Mn3 Se2 Te2 (C2/m, monoclinic) was studied in r²SCAN, where its magnetic moment per atom equals 0.00 μ_B/atom.